Task: estimate the HSE result for Cu2ZnB2S5 [C2].
Answer: calculated VBM–CBM gap 2.07 eV

Task: estimate the r2SCAN+D4 result for Au6S2Se [P4_2/nnm].
Answer: calculated VBM–CBM gap 2.41 eV

Q: What does HSEsol give for BeGaBS4 [I-4]?
A: The calculated VBM–CBM gap is 3.65 eV.

Task: estimate the HSE result for rock-salt SrO [Fm-3m].
Answer: calculated VBM–CBM gap 4.79 eV
Measurements on it find a band gap of 5.8 eV.

Q: What does HSE give for Cs2F6ScTl [I4/m]?
A: The calculated VBM–CBM gap is 6.36 eV.

Task: estimate the GGA-PBE result for rutile O2Ti [P4_2/mnm].
Answer: calculated VBM–CBM gap 1.86 eV
Experiment gives it a band gap of 3.0 eV (rutile).

Q: What does r2SCAN+rVV10 give for Li2PaSe3 [Immm]?
A: The calculated VBM–CBM gap is 0.72 eV.

Task: estimate the HSE result for NaNd2O6Os [P2_1/c] (remark: 4f levels left out).
Answer: calculated VBM–CBM gap 2.68 eV

Task: estimate the HSE result for Mg2Ni3Si Laves phase.
Answer: calculated VBM–CBM gap 0.00 eV

Q: What does r²SCAN give for Na2Rh3PdB4 [C2]?
A: The calculated VBM–CBM gap is 0.00 eV.

Q: What does r²SCAN give for AsFeNiO5 [Imma]?
A: The calculated VBM–CBM gap is 0.82 eV.

Task: estimate the r2SCAN+U result for F6KMoV [Cm].
Answer: calculated VBM–CBM gap 2.94 eV

Q: What does r²SCAN give for elpasolite Cs2F6LaNa?
A: The calculated VBM–CBM gap is 7.62 eV.

Task: estimate the r²SCAN result for F6RhSr [R-3].
Answer: calculated VBM–CBM gap 0.38 eV

Q: What does HSE give for K2NaAlAs2 [Ibam]?
A: The calculated VBM–CBM gap is 1.95 eV.

Task: estimate the HSE result for ordered Rb0.5K0.5AuTe [P-3m1].
Answer: calculated VBM–CBM gap 0.00 eV